Simulation summary

With DFT-r2SCAN, we obtain for Ga-vacancy-assisted migration of Ga-site Sc in β-Ga₂O₃ (C2/m, no. 12) (q=-3) (remark: r2SCAN's barrier changed by -0.47 eV from the smaller supercell to the larger, so it may not be converged in the cell's size) a migration barrier along [0 1 0] of 1.84 eV, a highest transition state energy for dopant hopping of 1.84 eV, an upper limit on E_mig for (0 0 1) in-plane diffusion of 2.89 eV and an upper bound for the barrier height of long-range 3-D migration of 3.17 eV.
With DFT-r2SCAN, we obtain for diffusion of interstitial K in monoclinic HfO₂ (q=+1) (remark: this method missed its lab check) a migration barrier along [0 1 0] of 2.23 eV.
With DFT-HSE06, we obtain for diffusion of interstitial Li in rhombohedral LaAlO₃ (R3̄c, no. 167) (q=+1) a migration barrier for 3D percolation of 0.56 eV.
With HSE06 on a learned potential's paths, we obtain for diffusion of interstitial Zn in Zn₃Ta₂O₈ (C2/c, no. 15) (ion charge: 2, path: the easiest) a barrier height for migration of 0.54 eV.
With DFT-r2SCAN, we obtain for Ni migration by the interstitial mechanism in ZnS (zinc-blende, charge 0) (remark: this method missed its lab check) a migration energy E_m for 3D transport of 0.69 eV.
Calculations on Zn-vacancy-assisted migration of Zn-site Al in wurtzite ZnO (q=-1) with DFT-HSE06 (remark: this method missed its lab check) yield an E_mig (within the (0 0 1) plane) of 1.90 eV.
Calculations on diffusion of interstitial Ag in corundum Al₂O₃ (q=+1) with DFT-HSE06 (remark: this method missed its lab check) yield an E_mig (within the (0 0 1) plane) of 1.54 eV.
Calculations on N migration by the interstitial mechanism in Y2O3 (bixbyite, charge -3) with RPA+ on r2SCAN's orbitals (remark: In r2SCAN a form with the displaced host atom further from the guest, or the host further rearranged, lies up to 0.3 eV below the lowest compact form; this method missed its lab check) yield a migration energy E_m for 3D transport of 2.14 eV.
With CCSD(T) embedded in RPA+, we obtain for C migration by the interstitial mechanism in MgO (rock-salt, charge 0, unpaired electrons: 2) (remark: this method missed its lab check) a migration energy E_m for 3D transport of 3.04 eV.
With CCSD(T) embedded in RPA+, we obtain for O-vacancy-assisted migration of O-site N in α-quartz SiO₂ (q=-1) (remark: At the highest saddle the closed shell isn't the lowest electronic state; A doubles amplitude reaches 0.21, so one determinant may be a poor start; this method missed its lab check) a migration barrier along [0 0 1] of 5.02 eV.
With DFT-HSE06, we obtain for diffusion of interstitial Br in ordered zinc blende In₀.₅Ga₀.₅As (q=-1) (remark: not checked against measurements) an E_mig (within the (0 0 1) plane) of 0.96 eV.
Calculations on diffusion of interstitial Sn in diamond-cubic Si (Fd3̄m, no. 227) (q=0) with DFT-HSE06 (remark: In r2SCAN a form with the displaced host atom further from the guest, or the host further rearranged, lies up to 0.1 eV below the lowest compact form) yield a migration barrier for 3D percolation of 0.68 eV.
Calculations on diffusion of interstitial Te in ordered Cd₀.₇₅Zn₀.₂₅Te (P4̄3m, no. 215) (path: the easiest) with HSE06 on a learned potential's paths yield a barrier height for migration of 0.30 eV.
With HSE06 on a learned potential's paths, we obtain for Va_O migration in pyrochlore Y₂Ti₂O₇ (ion charge: -2, path: the easiest) a barrier height for migration of 0.20 eV.
Calculations on diffusion of interstitial Ag in zinc blende BN (q=0, unpaired electrons: 1) with RPA+ on HSE06's orbitals (remark: The program warned of lost_moment; this method missed its lab check) yield a migration energy E_m for 3D transport of 2.78 eV.
With DFT-HSE06, we obtain for Ga-vacancy-assisted migration of Ga-site Be in zinc blende GaP (F4̄3m, no. 216) (q=-4) (remark: The guest and the vacancy have formal charges of one sign, so they may repel, and be kept together only by the definition) a migration barrier for 3D percolation of 2.20 eV and a highest transition state energy for dopant hopping of 2.20 eV.
Calculations on diffusion of interstitial N in tetragonal ZrO₂ (q=+3) with DFT-r2SCAN (remark: The lowest form's or the saddle's largest moves, in the smaller cell and then in HSE06, add up to over 0.8 Å, so HSE06's value is less sure; this method missed its lab check) yield a migration energy E_m for 3D transport of 0.93 eV.
With DFT-r2SCAN, we obtain for diffusion of interstitial Na in zinc blende GaSb (q=+1) a migration energy E_m for 3D transport of 0.94 eV.
With r2SCAN on a learned potential's paths, we obtain for Va_Al migration in alpha-Ti₃AlC₂ (path: the easiest) a barrier height for migration of 0.93 eV.
Calculations on diffusion of interstitial O in ordered inverse spinel Mg₂TiO₄ (path: the easiest) with r2SCAN on a learned potential's paths yield a barrier height for migration of 0.33 eV.
With r2SCAN on a learned potential's paths, we obtain for C migration by the vacancy mechanism in rock-salt HfC (Fm-3m) (path: the easiest) a barrier height for migration of 5.10 eV.
Calculations on Y migration by the interstitial mechanism in Y3PO3 (C2/m) (charge: 3, path: the easiest) with r2SCAN on a learned potential's paths yield a barrier height for migration of 0.83 eV.
With DFT-r2SCAN, we obtain for diffusion of interstitial Sn in zinc blende InP (q=0) a migration energy E_m for 3D transport of 0.84 eV.
With RPA+ on HSE06's orbitals, we obtain for diffusion of interstitial N in zinc blende ZnSe (q=+1, unpaired electrons: 2) (remark: If the spin changes on the way, to 0 unpaired electrons, the barrier in r2SCAN could be as low as 0.99 eV; If the spin changes on the way, to 0 unpaired electrons, the barrier in HSE06 could be as low as 1.06 eV; In r2SCAN, in the smaller cell, this record's own spin lies at only 0.99 eV at the highest saddle of the path with 0 unpaired electrons; this method missed its lab check) a migration energy E_m for 3D transport of 1.38 eV.